Computed values

According to DFT (PBEsol), a slab cut parallel to the (10$\bar{1}$0) plane of Ca$_{2}$YGa$_{6}$ (t$_{film}$ ≈ 13 Å, surface ∥ parent {11-20}_hex, Sr replacing the outermost Ca) has a mean distance to the nearest neighbour of 2.724 Å, a height between the outermost atoms of 11.63 Å and a distance from a replaced site to the nearest atom of the rest of the film of 3.172 Å.
According to r2SCAN meta-GGA, ZrFe4Si2 in P42/mnm (remark: doubtful) has an energy of formation of -0.39 eV per atom.
According to r2SCAN meta-GGA, a Ta substitutional on Ti (15-fold site) in Ti$_{3}$Pt$_{2}$Si$_{3}$ in Cmcm, #63 (substituted fraction x = 1/18) has a substitution energy of 0.57 eV.
According to HSE06 hybrid DFT, a Mg substitutional on Al (site 1 of 4) in Al$_{7}$P$_{6}$As in Imm2, #44 (substituted fraction x = 1/14) (remark: doubtful) has a calculated widest gap near the Fermi level of 1.716 eV, a net spin moment of the cell of 0.000 μB and a largest spin moment on one atom of 0.000 μB.
At the MS0 level, Ag substituting for Zn (site 2 of 3) in MgZnO2 in Pmm2 (1 in 8) shows a net spin moment of the cell of 1 μB and a largest spin moment on one atom of 0.322 μB.
At the r2SCAN meta-GGA level, the (010) surface plane of K$_{2}$CdO$_{2}$ in Pbcn, #60 (film thickness 12.3 Å) shows an ionization potential of 3.55 eV.
At the r²SCAN+rVV10+SOC level, the (001) surface plane of PbF$_{3}$ in Fm$\bar{3}$m, #225 (film thickness 18.0 Å) shows a calculated smallest direct gap of 2.893 eV.
At the HSE06 hybrid DFT level, the (010) surface of ZrTiN in C2/m (7.9 Å film) (remark: doubtful: it includes the strain energy of another functional's geometry) shows a surface energy of 2.30 J/m².
At the DFT-LDA level, the (010) surface plane of Sc$_{4}$N$_{2}$Se$_{3}$ in C2/m, #12 (film thickness 5.5 Å) shows a calculated smallest direct gap of 0.433 eV.
According to HSE06 hybrid DFT, the (110) surface plane of TiV$_{2}$Ru in F$\bar{4}$3m, #216 (film thickness 6.4 Å) has a work function of 4.65 eV.
At the DFT-LDA level, the (101) surface of Ta4IrCo in P4/mcc (3.9 Å film) shows a density of states within about 0.2 eV of the Fermi level of 1.196 states/eV per atom.
At the r²SCAN0 level, Ga$_{4}$Al$_{4}$N$_{7}$P in Cm, #8 shows a calculated widest gap near the Fermi level of 1.859 eV and a calculated gap between filled and empty levels of 1.859 eV.
At the HSE06 hybrid DFT level, PbCd$_{3}$SSe$_{3}$ in Pmm2, #25 shows a calculated widest gap near the Fermi level of 1.570 eV and a calculated gap between filled and empty levels of 1.570 eV.
At the r2SCAN meta-GGA level, a neutral In-on-S antisite in InGa3Te3S in P3m1 (32-atom cell, from the pure elements) (remark: doubtful: it includes the strain energy of another functional's geometry) shows a defect formation energy of 3.10 eV.
According to r²SCAN+SOC, ZrPt$_{6}$Sn in P4/mmm, #123 has a density of states within about 0.4 eV of the Fermi level of 0.293 states/eV per atom.
At the DFT (PBEsol) level, the (11$\bar{2}$0) surface plane of AuCoO$_{2}$ in R$\bar{3}$m, #166 (film thickness 12.9 Å) (remark: doubtful) shows a work function of 4.85 eV.